DFT results

## amorphous indium zinc oxide with an atomic In:Zn ratio of 5:1, O atom (bonded to 4 In; 2.70 Å from the defect) at an O vacancy with one H 3.7 Å away (charge -1; as H on metal; the missing O was bonded to 3 In; the metals nearest to the vacant site are In at 1.9 Å, In at 2.0 Å, In at 2.4 Å, In at 2.7 Å and Zn at 4.0 Å)
HSE06 on r2SCAN geometries results
remark: such values missed their lab check; a learned potential made the glass; the structure isn't a minimum in HSE06; it may ionize in a larger cell; metals trap two of the electrons, and in HSE06 such forms are almost never as stable as charge +1
quadrupole coupling C_Q of ¹⁷O: -2.76 MHz

## amorphous Ga-Zn oxide (Ga:Zn = 1:1), O atom (bonded to 1 Ga and 3 Zn; 3.98 Å from the defect) at an O vacancy (charge 0; the missing O was bonded to 1 Ga and 2 Zn; nearest metals Ga at 1.5 Å, Zn at 1.8 Å, Zn at 2.1 Å, Ga at 2.8 Å and Ga at 3.3 Å)
HSE06 on r2SCAN geometries results
remark: such values missed their lab check; a learned potential made the glass
quadrupole coupling C_Q of ¹⁷O: 2.40 MHz

## amorphous Ga-Zn oxide (Ga:Zn = 2:1), O atom (bonded to 3 Ga; 2.93 Å from the defect) at interstitial H (charge +1; as a hydroxyl; nearest metals Ga at 2.3 Å, Ga at 2.6 Å, Ga at 2.7 Å, Ga at 3.1 Å and Ga at 3.3 Å)
r²SCAN results
remark: such values missed their lab check; a learned potential made the glass; includes a lasting rearrangement of the glass
quadrupole coupling C_Q of ¹⁷O: 5.60 MHz
field-gradient asymmetry η: 0.20

## amorphous gallium zinc oxide with an atomic Ga:Zn ratio of 1:5, O atom (bonded to 4 Zn; 3.57 Å from the defect) at interstitial H (charge -1; as H on metal; nearest metals Zn at 1.6 Å, Zn at 1.8 Å, Zn at 3.0 Å, Zn at 3.0 Å and Zn at 3.2 Å)
r²SCAN results
remark: such values missed their lab check; a learned potential made the glass; usually not the lowest form at this charge
quadrupole coupling C_Q of ¹⁷O: 2.57 MHz
field-gradient asymmetry η: 0.87

## amorphous indium gallium oxide with an atomic In:Ga ratio of 1:5, O atom (bonded to 3 Ga at 1.81 to 1.98 Å), no defects, quench #6
r²SCAN results
remark: such values missed their lab check; a learned potential made the glass
quadrupole coupling C_Q of ¹⁷O: 4.74 MHz
field-gradient asymmetry η: 0.57

## amorphous In-Ga-Zn oxide (In:Ga:Zn = 1:4:1), O atom (bonded to 3 Ga; 2.91 Å from the defect) at an O vacancy holding one H (charge +1; as H on metal; the missing O was bonded to 2 Ga and 1 Zn; nearest metals Zn at 1.6 Å, Ga at 1.7 Å, Ga at 3.1 Å, Ga at 3.1 Å and Ga at 3.3 Å)
LAK on r2SCAN geometries results
remark: such values missed their lab check; a learned potential made the glass
quadrupole coupling C_Q of ¹⁷O: 5.18 MHz

## amorphous indium gallium oxide with an atomic In:Ga ratio of 1:1, O atom (neighbours Ga at 1.82 Å (which has 4 O), Ga at 2.05 Å (5 O), In at 2.19 Å (5 O); 2.48 Å from the defect) at an O vacancy with one H 3.3 Å away (charge -1; as H on metal; the missing O was bonded to 1 In and 2 Ga; the metals nearest to the vacant site are In at 1.5 Å, Ga at 1.7 Å, Ga at 2.7 Å, Ga at 3.5 Å and In at 3.7 Å)
HSE06 on r2SCAN geometries results
remark: such values missed their lab check; a learned potential made the glass; metals trap two of the electrons, and in HSE06 such forms are almost never as stable as charge +1
quadrupole coupling C_Q of ¹⁷O: 5.97 MHz
field-gradient asymmetry η: 0.09

## amorphous Ga-Zn oxide (Ga:Zn = 5:1), O atom (bonded to 2 Ga and 1 Zn; to 3 Ga without the defect; 3.93 Å from the defect) at interstitial H (charge -1; as H on metal; nearest metals Zn at 1.7 Å, Ga at 1.7 Å, Zn at 2.5 Å, Ga at 2.9 Å and Ga at 3.1 Å)
r²SCAN results
remark: such values missed their lab check; a learned potential made the glass; usually not the lowest form at this charge; the sign means little, as η is near 1
quadrupole coupling C_Q of ¹⁷O: -3.76 MHz
field-gradient asymmetry η: 0.93